Simulation summary

ZnIr2Hf (Fm-3m) was studied in optB86b-vdW, where its calculated bandgap equals 0.00 eV.
A platinum-for-palladium substitution (site 2 of 2) in Sn2Ag3NiPd2 (Pm) (1 in every 8 substituted) was studied in r²SCAN, where its density of electronic states g(E) within roughly 0.4 eV on either side of the Fermi level equals 0.458 states/eV per atom.